At the r²SCAN level, TaNbPd [P4/nmm] (-4.5% biaxial strain in the (001) plane, other dimensions held) shows a mean distance to the closest neighbouring atom of 2.667 Å, a smallest first-neighbour distance of niobium of 2.723 Å and a longest Nb bond length in the first coordination shell of 3.265 Å.

According to r²SCAN, B2 AgCd (+2.25% (001) biaxial strain, out-of-plane dimension fixed) has a mean distance to the closest neighbouring atom of 2.944 Å, a smallest first-neighbour distance of cadmium of 2.944 Å and a longest Cd bond length in the first coordination shell of 2.944 Å.

According to r²SCAN+D3(BJ), Hf3PtS8 [P-3m1] (on the lattice of Hf3PtSe8) has a mean distance to the closest neighbouring atom of 2.532 Å and a S-site bond length averaged over the 3 nearest neighbours of 2.532 Å.

At the PBEsol level, Cr3GaN [Cmcm] (on the lattice of Ti3GaN) (remark: doubtful) shows a mean distance to the closest neighbouring atom of 2.148 Å and a Cr-site bond length averaged over the 2 nearest neighbours of 2.020 Å.